Crystal	Symmetry	Case	measured	Method	Remark	Result
CuScO2, doped with 10^19.6 cm⁻³ Mg, grown at 450 °C with anion share 1 and copper share 1 and 10^−1 bar of hydrogen, annealed at 450 °C	-	-	-	our DFT code (r2SCAN)	hydrogen from H2 or its compound with the anion, whichever gives it the lower chemical potential	thermal ionisation energy of the acceptor 0.256 eV
cubic ordered Ba0.75Sr0.25O	Pm-3m, #221	-	-	DFT-HSE06	-	calculated E_gap 3.46 eV
Cs2HfCl6	Fm-3m	-	density = 3.9 g/cm³ (single crystal)	DFT-r2SCAN	-	density 3.78 g/cc; energy relative to competing phases -69 meV/atom; cohesive energy Ec 4.07 eV per atom
trigonal KCuNb2S4	P3m1, #156	face: (0 0 1)	-	a learned potential, on slabs that it relaxed and DFT didn't	-	percentage area of the dominant form in the equilibrium habit, from slabs optimised with a machine-learned interatomic potential and not DFT 41 %; equilibrium crystal shape (ECS) elongation from MLFF-relaxed slabs without DFT relaxation 1; sphericity of the equilibrium crystal shape from slabs relaxed with a machine-learning potential rather than DFT 0.88; {001} contribution to the surface area of the equilibrium crystal shape (ECS), from slabs optimized with an ML potential rather than DFT 41 %
trigonal Rb3YV2O8	P-3m1, #164	-	-	DFT-r2SCAN	-	magnetic moment 0.00 μB/atom
tetragonal ordered CsNi2As1.5P0.5	P4mm, #99	-	-	DFT-PBE	-	magnetic moment 0.00 μB/atom
(11-20)-oriented hexagonal Ba3MgSe2S3 surface	P6_3/mcm, #193	-	-	r2SCAN+rVV10	-	E_vac − EF 2.47 eV
hexagonal CsAs4O6I	P6/mmm, #191	-	-	HSE06+D3	-	V/N 19.1 A^3/atom
tetragonal Eu2BrClF2	P4mm, #99	-	-	DFT-r2SCAN	-	A({001})/A_total from the Wulff construction 55 %
TlSi2P3	P-4m2	-	-	r2SCAN+rVV10	-	density 4.71 g/cc; energy relative to competing phases 120 meV/atom; cohesive energy Ec 3.82 eV per atom; D(EF) 0.23 per eV per atom
orthorhombic Pt2InSn	Pmmn, #59	-	-	DFT-r2SCAN	-	calculated E_gap 0.00 eV
orthorhombic Y2AcPd	Pnma, #62	-	-	DFT-r2SCAN	-	magnetic moment 0.20 μB/atom
ScNi2Al	Fm-3m	(331) surface, no spin	-	DFT-r2SCAN	-	surface formation energy 1.82 J/m2
tetragonal MgSb2O6	P4_2/mnm, #136	-	-	DFT-r2SCAN	-	magnetic moment 0.00 μB/atom
(110)-oriented cubic CaPt surface	Pm-3m, #221	-	-	r2SCAN+rVV10	-	E_vac − EF 3.38 eV
2 nm of Sn-doped HfO2 (isolated dopants) on an interfacial layer of SiO2 1.6 nm thick with a dipole of +0.3 V	-	-	-	HSE06 trap levels in a Markov noise model with charge-sheet steps	-	log10 of the random telegraph noise in µV 1.90
tetragonal CsLaRh4P4	P4/mmm, #123	-	-	DFT-r2SCAN	-	density 6.66 g/cc; energy relative to competing phases 53 meV/atom; cohesive energy Ec 4.99 eV per atom; D(EF) 0.53 per eV per atom
rhombohedral Li2Er8H8S9	R3m, #160	-	-	DFT-r2SCAN	-	V/N 14.5 A^3/atom
(010)-oriented orthorhombic GaTeCl surface	Pnnm, #58	-	-	r2SCAN+rVV10	-	E_vac − E_VBM 6.78 eV
(001)-oriented tetragonal Th2Zn surface	I4/mcm, #140	-	-	DFT-PBE	-	surface formation energy 1.18 J/m2
BaNiN	Pnma	-	-	DFT-r2SCAN	-	density 5.72 g/cc; energy relative to competing phases -20 meV/atom; cohesive energy Ec 4.39 eV per atom; D(EF) 0.10 per eV per atom
NiSi2-contacted silicon with the Pt-first A-type interface and 1/3 Sb occupancy of plane 0 at a doping level of 3×10²⁰/cm³	-	-	-	VASP (PBE)	-	Schottky barrier height for electrons 0.176 eV; Fermi level depth in the slab's bands 0.00 eV; log10 of the p-type specific contact resistance -8.69 Ω cm²
KZr2S2	P-3m1	-	-	DFT-r2SCAN	-	V/N 22.9 A^3/atom
Ge: the Ge(001) surface with 3 O and 1 P added, structure e036f2	-	-	-	our DFT code (PBEsol)	-	energy referenced to the starting point 0.43 eV
10^19.7 cm⁻³ Na-doped SnS from growth at 300 °C and anion share 1	-	-	-	VASP (PBEsol with hybrid band edges)	in holes, at the solubility limit	common logarithm of the doping limit per cubic centimetre 19.70
(01-15)-oriented rhombohedral perovskite HgTiO3 surface	R-3c, #167	-	-	HSE06, with the vacuum from r2SCAN+rVV10	-	IP (HSE06, most stable facet) 6.81 eV; HSE06 electron affinity 3.99 eV
(1-10)-oriented triclinic TlSbF8 surface	P-1, #2	-	-	r2SCAN+rVV10	-	semilocal ionization energy 10.39 eV; electron affinity (semilocal DFT) 6.79 eV
GaSnO3Cl	R-3	-	-	r2SCAN+rVV10, averaged at 300 K	-	avg. mh* 17.66 m_0
cubic Cs2PtF6	Fm-3m, #225	-	-	PBE0	-	V/N 21.6 A^3/atom
tetragonal Ir5In2Ga4	I4/mmm, #139	-	-	DFT-r2SCAN	-	density 14.38 g/cc; cohesive energy Ec 5.05 eV per atom; D(EF) 0.22 per eV per atom
tetragonal YScO2Te	I4mm, #107	-	-	DFT-HSE06	-	magnetic moment 0.00 μB/atom
tetragonal ZnAl2Sb2I2	P-4m2, #115	-	-	DFT-HSE06	-	calculated minimum direct band gap 1.20 eV